DFT results

DD-RSH-CAM run on As2Se3 (space group C2/m), substitutional Bi on the As site (Bi_As), 4i Wyckoff site, 3 Se neighbours, mean distance 2.47 Å finished: nearest-neighbour Bi–Se distance, charge state 0 = 2.69 angstrom, Bi off-site displacement, q = 0 = 0.32 angstrom
DD-RSH-CAM run on GeAsSe (space group Pnna), Bi on Se's site finished: nearest-neighbour Bi–Se distance, charge state +3 = 2.80 angstrom, Bi off-site displacement, q = +3 = 1.33 angstrom, nearest-neighbour Bi–Ge distance, charge state +1 = 2.76 angstrom, Bi off-site displacement, q = +1 = 0.73 angstrom, nearest-neighbour Bi–Ge distance, charge state 0 = 2.69 angstrom, Bi off-site displacement, q = 0 = 0.47 angstrom